At the DFT-PBEsol level, Fe3N4 (Fd-3m) shows a crystallographic density Dx of 6.054 g cm⁻³, a mean NN distance of 1.815 Å, a lattice parameter a of 7.887 Å and a ⟨dNN⟩ (N site, 4-fold coordination) of 1.895 Å.

At the SevenNet-0 (machine-learned potential) level, half-Heusler ZrCoAs shows a lowest zone-centre optic mode frequency (negative when imaginary) of 150.1 cm^-1.

At the optB86b-vdW level, SnH (P42/mmc) shows a DOS near EF (about ±0.2 eV) of 0.278 states/eV per atom and an average Fermi velocity of 9.624 10⁵ m/s.

In experiments on WSi2 (hexagonal, P6222), the band gap is 0.4 eV (film, resistivity vs temperature). According to WC, hexagonal WSi₂ (P6₂22) ((11-20)-plane biaxial strain: +2%, cell clamped out of plane) (remark: doubtful: the gap is so narrow that the bands may be crossed or inverted) has a calculated bandgap of 0.0 eV.

At the DFT-PBE level, PtCdPb (P-43m) shows an average volume per atom of 24 Å^3/atom.

At the DFT-r2SCAN level, HfZrO₄ (I-4m2) (+1.5% shear, axes [110] and [001]) shows a mean NN distance of 2.066 Å, a minimum first-shell distance around Hf of 2.062 Å and a longest Hf–neighbour distance in the first coordination sphere of 2.128 Å.

According to PW91, CaF2-type CoSi₂ (+2% equibiaxial strain in (001)) has a DOS near EF (about ±0.2 eV) of 0.366 states/eV per atom, an average Fermi velocity of 7.078 10⁵ m/s, a ΔE vs. the undeformed cell of 6.901 meV/atom and a ⟨σ∥⟩ (tension positive) of 4.136 GPa.

According to DFT-PBEsol, Hf5C5O2 (C2/m) has a DOS near EF (about ±0.4 eV) of 0.151 states/eV per atom.

According to PET-OMAD-S (machine-learned potential), WMoS₆ (P4/mmm) (remark: without LO-TO splitting) has a maximum zone-center phonon frequency (no LO-TO splitting) of 488 cm^-1.

According to DFT-PBEsol, AuNi₂Sn (Ama2) (in the AuCu₂Sn lattice) has a mean NN distance of 2.633 Å and a ⟨dNN⟩ (Ni site, 12-fold coordination) of 2.797 Å.

When As (phase not stated) is measured, the Debye temperature is 282 K (calorimetric, near 0 K, from T^3 law). At the DFT-PBE level, As (Pm-3m) shows a Poisson's ratio (Voigt–Reuss–Hill average) of 0.297, a longitudinal sound velocity vl (polycrystalline) of 4.611 km/s, a transverse sound velocity vt of the polycrystalline aggregate of 2.476 km/s and a Debye temperature from elastic wave velocities of 301.0 K.

At the DFT-r2SCAN level, Heusler Ni₂FeSi (remark: without LO-TO splitting) shows a maximum zone-center phonon frequency (no LO-TO splitting) of 294 cm^-1.